{"compound": "clean (0001)-oriented α-Al2O3 surface", "system": "surface Al atom (bonded to 3 O, and to F of the adsorbate; 0.2 Å above the adsorbate-free surface's top heavy atom) beside intact adsorbed octafluorocyclobutane, coverage 0.73 per nm²", "method": "r²SCAN ΔSCF on r²SCAN+rVV10 geometries", "remark": "its lab check passed, but had no case like this; its calibration, in a metal, may not carry over", "binding energy E_b of the aluminum 2p3/2 level with respect to the vacuum level of the surface without adsorbates (calibrated to one measured line) [eV]": 79.07}
{"compound": "gaseous HfCl3(OEt)", "system": "name: trichloro(ethoxo)hafnium", "method": "r²SCAN-D4//ωB97X-D3(BJ)", "remark": "not checked against measurements", "vertical ionization energy [eV]": 10.29, "IE_ad [eV]": 10.01, "adiabatic EA [eV]": 0.61, "anion vertical detachment energy [eV]": 2.04}
{"compound": "the aqueous cleavage of the Si-O bond of Si(OH)2-O in the ring Si(OH)2O(SiH2O) (a cluster model of strained SiO2) by acid hydrolysis with H3O⁺", "system": "3 further explicit waters, etchant at 1 mol/L, associative path", "method": "LC-ωPBE-D3(BJ)/SMD//B3LYP-D4", "remark": "this method missed its lab check; probably too high, as the hydronium must stay beside the bond", "Gibbs energy ΔG of the post-reactive complex relative to the reactants at infinite separation (25 °C) [kJ/mol]": -58.5}
{"compound": "defect-free freestanding graphene with one He atom on it", "method": "transition-state theory on r²SCAN+rVV10", "remark": "not checked against measurements; rough, by a factor of ten or more; no tunnelling", "log10 k (through-sheet barrier-crossing rate k in s⁻¹ per opening, from gas at 1 bar, 25 °C)": -172.4, "per-pore permeation prefactor as log₁₀(A/s⁻¹), from the free gas at 25 °C and 1 bar": 3.2, "log10 k (through-sheet barrier-crossing rate k in s⁻¹ per opening, from gas at 1 bar, 400 °C)": -72.8, "per-pore permeation prefactor as log₁₀(A/s⁻¹), from the free gas at 400 °C and 1 bar": 5.0}
{"compound": "ZnO", "system": "V_Zn-Ga_Zn, charge -1", "method": "r2SCAN", "remark": "such values missed their lab check, which had only other elements", "mean initial-state Zn 2p binding energy shift of 4 atoms at 2.8 Å from the defect centre, relative to the pristine crystal [eV]": -0.43, "Zn 2p initial-state CLS (binding-energy scale, perfect-crystal reference) of one atom at a distance of 4.0 Å from the defect centre [eV]": -0.63, "mean initial-state Zn 2p binding energy shift of 2 atoms at 4.2 Å from the defect centre, relative to the pristine crystal [eV]": -0.67, "mean initial-state Zn 2p binding energy shift of 2 atoms at 4.6 Å from the defect centre, relative to the pristine crystal [eV]": -0.66}
{"compound": "reaction between adsorbed cyclopentadienyl and an adsorbed oxygen atom on rhodium (111) giving cyclo[CCHCHCHCH] and OH (both adsorbed)", "method": "harmonic transition-state theory on rev-vdW-DF2", "remark": "this method missed its lab check on barriers", "log10 of the forward rate constant in site⁻¹ s⁻¹ at 200 °C and unit coverages": -3.6, "log10 of the forward rate constant in site⁻¹ s⁻¹ at 300 °C and unit coverages": -0.6, "log10 of the forward rate constant in site⁻¹ s⁻¹ at 400 °C and unit coverages": 1.5, "log10(k_rev/s⁻¹) at 300 °C, per site at unit coverages": 6.9}
{"compound": "CH3C(CH)(CH3)NH2 on the (111) surface of iridium", "method": "rev-vdW-DF2", "remark": "this method missed its lab check", "ΔE_f (vs. CH4(g), NH3(g), H2(g)) [eV]": 1.55}
{"compound": "NaCl-type LuTe", "system": "r2SCAN structure", "method": "PBEsol", "remark": "without dispersion, so weakly bound layers or chains may lie too far apart; the lattice has imaginary phonons at 295 K in one or more functionals", "average carrier speed at the Fermi level [×10⁵ m/s]": 8.28}
{"compound": "B2 YRh", "space_group": "Pm-3m", "method": "PBEsol + Boltzmann transport with electron-phonon scattering", "remark": "the same calculation in r2SCAN missed its lab check on Hall coefficients for a constant mean free path; may not be converged", "low-field ordinary Hall constant at 295 K (positive if hole-like) [×10⁻¹⁰ m³/C]": 0.725, "295 K carrier Hall mobility (phonon scattering only) [cm²/(V s)]": 11}
{"compound": "S substituting for one Cu atom at a depth of 3.7 Å in Cu(110)", "method": "rev-vdW-DF2", "remark": "this method missed its lab check on pure metals", "formation energy of substitutional S on the Cu site relative to H2S(g) − H2(g) and Cu(s) [eV]": 0.57}
{"compound": "GaN", "system": "Ru_i defect, net spin 1 μB at charge +1 and 0 μB at charge 0, in a metastable form at charge +1", "method": "r2SCAN", "remark": "one charge is never the lowest (negative U); the spin is unsure; such barriers missed their lab check, and real ones can be far lower", "classical barrier to electron trapping by the defect in charge state +1, from configuration-coordinate curves [eV]": 0.00, "non-radiative electron-capture barrier by Marcus theory, starting from charge state +1 [eV]": 0.00, "E_b,p (classical, CC diagram, q = 0 before capture) [eV]": 1.14, "ΔE_b for h⁺ capture (Marcus), initial charge state 0 [eV]": 0.94}
{"compound": "a-In-Zn-O (cation ratio In:Zn = 1:2)", "system": "O atom (bonded to 1 In and 3 Zn at 1.96 to 2.21 Å), defect-free, quenched sample 1", "method": "HSE06 on r²SCAN geometries", "remark": "such values missed their lab check; a learned potential made the glass", "C_Q(¹⁷O) [MHz]": 4.74}
{"compound": "Tc–Au pair (neutral atoms, isolated)", "system": "lowest electronic state found, positive if the Au end is positive", "method": "scalar-relativistic r²SCAN", "electric dipole moment at an internuclear distance of 0.4 Å [D]": -4.67, "electric dipole moment at an internuclear distance of 0.45 Å [D]": -0.64, "electric dipole moment at an internuclear distance of 0.5 Å [D]": -3.25, "electric dipole moment at an internuclear distance of 0.6 Å [D]": -6.63, "electric dipole moment at an internuclear distance of 0.7 Å [D]": -4.39, "electric dipole moment at an internuclear distance of 0.8 Å [D]": -1.11}
{"compound": "oxygen at the coincidence-lattice interface between the (111) face of Rh and the (001) face of TiN", "system": "substituting on the most open Rh site, one solute atom per 1.00 nm², matched at 16:11 surface cells, rotated by 4.3°, TiN strained by 2.4% and -0.8%", "method": "r2SCAN", "remark": "not checked against measurements; an idealized interface, with no sites tried inside the TiN; the solute relaxes over 1 Å off that site", "segregation energy relative to an interstitial site in bulk Rh (negative = favorable segregation) [eV]": -0.44}
{"compound": "Si(100)-(2×1), with one Cl on each dimer atom", "system": "one impact of a neutral 50 eV Ar atom, incident along the normal, aimed at a point 0.1 Å from the highest atom, which is Cl, on a line that passes 0.10 Å from Cl 1.9 Å above the top and 0.67 Å from Si at the top, slab at 0 K, depths below the host's highest atom, negative above it", "method": "r²SCAN molecular dynamics", "remark": "one trajectory, not a mean", "net potential-energy increase ΔE_p after 54.7 fs [eV]": 18.23, "net potential-energy increase ΔE_p after 92.1 fs [eV]": 28.63, "net potential-energy increase ΔE_p after 133.7 fs [eV]": 34.27, "net potential-energy increase ΔE_p after 173.9 fs [eV]": 33.63, "net potential-energy increase ΔE_p after 215.9 fs [eV]": 26.47, "net potential-energy increase ΔE_p after 256.8 fs [eV]": 24.86}
{"compound": "interstitial B at the coincidence interface of Al-terminated θ-CuAl2(001) with two sheets of graphene", "system": "most stable interstitial site, one solute atom per 1.08 nm², matched at 3:20 surface cells, rotated by 15°, graphene strained by 3.5% and -0.4%", "method": "r²SCAN+rVV10", "remark": "not checked against measurements; an idealized interface, with no sites tried inside the graphene", "energy change on segregation from an interstitial site in bulk CuAl2 (negative if energetically favourable) [eV]": -0.05}
{"compound": "the reaction CH2CHC* → CHCHC* + H* on Si/Ti-terminated C54-TiSi2(131) (axes a < b < c)", "method": "rev-vdW-DF2", "remark": "not checked against measurements", "reaction energy with each species adsorbed separately [eV]": 0.23}
{"compound": "clean TiN(100) vs. a-SiO2 with 4.1 OH/nm²", "system": "initial uptake of RuO4 after the inhibitor pivalic acid (100 Pa; a full layer wherever it stays), precursor at 10 Pa", "method": "transition-state theory on optB88-vdW//r²SCAN+rVV10 (no better than guessing on published processes)", "remark": "r2SCAN+rVV10 missed its lab check on sticking probabilities; first steps on ideal surfaces, not a film's selectivity; one patch of a glass that a learned potential made; the limits are for a further step that takes 1 s or no time; the slab has a lower form; this approach missed its lab check on selectivity; uptake on TiN(100) is rough", "log₁₀ of uptake rate on TiN(100) over SiO2 (lower limit, 150 °C)": -0.8, "upper bound on log10(r_TiN(100)/r_SiO2) at 150 °C": 22.2}
{"compound": "BuSH adsorbed on bare β-Mo2N(001)", "system": "coverage 0.69 per nm², intact", "method": "rev-vdW-DF2", "remark": "the same calculation in r2SCAN+rVV10 missed its lab check; the surface is metastable, as it has a lower form; at best metastable, as a reacted form is lower in r2SCAN+rVV10", "energy of adsorption, negative when adsorption is favorable [eV]": -1.48}
{"compound": "gas-phase ion-pair formation e⁻ + WCl5(OEt) → WCl4(OEt)⁺ + Cl⁻ + e⁻", "method": "PBE0-D3(BJ)//ωB97X-D3(BJ)", "remark": "not checked against measurements", "thermodynamic threshold energy at 0 K [eV]": 6.69}
{"compound": "antipolar orthorhombic (Pbca) HfO2 with La on 6.25% of the cation sites and W on 3.12% of the cation sites", "system": "stress-free, one quasi-random Hf29La2WO64 cell", "method": "r²SCAN+rVV10", "remark": "not checked against measurements", "total energy relative to the ferroelectric orthorhombic phase (Pca21) [meV per formula unit]": -19.9}
{"compound": "clean (100)-oriented tungsten surface", "system": "one impact of a neutral 15 eV He atom, incident along the normal, on a line that passes 1.16 Å from W at the top and 1.63 Å from W at the top, slab at 0 K, depths below the host's highest atom, negative above it", "method": "r²SCAN molecular dynamics", "remark": "one trajectory, not a mean", "net potential-energy increase ΔE_p after 18.7 fs [eV]": 8.76, "net potential-energy increase ΔE_p after 23.7 fs [eV]": 10.47, "net potential-energy increase ΔE_p after 26.7 fs [eV]": 11.69, "net potential-energy increase ΔE_p after 30.2 fs [eV]": 8.41, "net potential-energy increase ΔE_p after 43 fs [eV]": 4.39, "net potential-energy increase ΔE_p after 52.6 fs [eV]": 2.01}
{"compound": "HfCl4 adsorbed on AlN(0001), with three F for every four top Al atoms", "system": "coverage 1.00 per nm², intact", "method": "RPBE-D3//r²SCAN+rVV10", "remark": "not checked against measurements; the slab has an unscreened polarization field; a bond of the surface opens", "energy of adsorption, negative when adsorption is favorable [eV]": -2.74}
{"compound": "gaseous BCl2(NEtMe)", "system": "name: dichloro(ethylmethylamino)borane", "method": "binary-encounter-Bethe (BEB) theory on Hartree-Fock orbitals with an ωB97M-V threshold", "remark": "not checked against measurements", "total electron impact ionisation cross-section at 70 eV [Å²]": 17.4, "total electron impact ionisation cross-section at 100 eV [Å²]": 17.0, "total electron impact ionisation cross-section at 200 eV [Å²]": 13.4, "total electron impact ionisation cross-section at 500 eV [Å²]": 7.85, "total electron impact ionisation cross-section at 1000 eV [Å²]": 4.75}
{"compound": "gaseous RhF(OH)", "system": "name: fluoro(hydroxo)rhodium", "method": "binary-encounter-Bethe (BEB) theory on Hartree-Fock orbitals with an ωB97M-V threshold", "remark": "not checked against measurements; Hartree-Fock's electronic state may differ from DFT's", "total electron impact ionisation cross-section at 100 eV [Å²]": 7.24, "total electron impact ionisation cross-section at 200 eV [Å²]": 6.43, "total electron impact ionisation cross-section at 500 eV [Å²]": 4.15, "total electron impact ionisation cross-section at 1000 eV [Å²]": 2.62}
{"compound": "amorphous InGaZnO4", "system": "O atom (neighbours Zn at 1.84 Å (which has 4 O), Ga at 1.91 Å (5 O), In at 2.15 Å (6 O)), defect-free, quenched sample 1, 1 eV broadening, energy scale calibrated to ZnO's measured peak", "method": "r²SCAN with a full core hole", "remark": "not checked against measurements; a learned potential made the glass", "X-ray absorption cross-section σ at O K-edge peak 1 of 4 [Mb]": 0.83, "O K-edge XANES peak height (absolute cross section, 2nd of 4 peaks) [Mb]": 0.79, "σ_abs at the 3rd of 4 O K-edge peaks [Mb]": 0.74, "O K-edge XAS intensity at the top of peak 4 of 4 (as a cross section) [Mb]": 0.80}
{"compound": "gas-phase dissociative electron attachment e⁻ + MoO(OMe)2 → MoO(OMe)⁻ + OCH3", "method": "CCSD(T)//ωB97X-D3(BJ)", "remark": "not checked against measurements; some of this molecule's thresholds have a large triples correction; a ground state's spin is unsure", "thermodynamic threshold energy at 0 K [eV]": 2.98}
{"compound": "F_O in a-Ga2O3", "system": "at an O site originally bonded to Ga at 1.79 Å, Ga at 1.86 Å, Ga at 1.98 Å", "method": "DD-PBE0", "remark": "a learned potential made the glass; not checked against measurements; one site in one model", "ΔE_rxn of O vacancy filling (½F2 reference, charge 0 → +1, E_F = E_C, negative when favored) [eV]": -2.79, "ΔE_rxn of O vacancy filling (½F2 reference, charge +2 → +1, E_F = E_C, negative when favored) [eV]": -6.49}
{"compound": "YAl3N4", "space_group": "Cm", "system": "Co on Al's site, an ordered alloy, on the 2a site with 4 N neighbours at a mean 1.96 Å", "method": "DD-RSH-CAM", "remark": "less sure for a partly filled d or f shell; this method missed its lab check", "(0/2+) defect level above the top of the valence band [eV]": 0.71, "(0/2+) defect level below the bottom of the conduction band [eV]": 3.56, "(-/0) defect level above the top of the valence band [eV]": 1.47, "(-/0) defect level below the bottom of the conduction band [eV]": 2.80}
{"compound": "SiC", "space_group": "P63mc", "system": "triple Shockley stacking fault (9,3) on (0001), 6H polytype, Zhdanov numbers counted towards the Si face", "method": "PBEsol on r²SCAN geometries", "electron potential-energy step across the fault, towards the cation face [eV]": -0.231}
{"compound": "SiH4 on bare TiO2 anatase (101)", "system": "coverage 0.86 per nm², intact", "method": "HSE06-D3//r²SCAN+rVV10", "remark": "not checked against measurements", "energy of adsorption, negative when adsorption is favorable [eV]": -0.43}
{"compound": "monoclinic (P21/c) ZrO2 with Sn on 25% of the cation sites", "system": "stress-free, one quasi-random Zr24Sn8O64 cell", "method": "r2SCAN", "orientationally averaged static dielectric constant, clamped cell": 20.2, "smallest principal component of the clamped static dielectric tensor": 15.7, "intermediate principal clamped static permittivity ε^S": 20.3, "maximum principal static dielectric constant, strain-clamped": 24.5}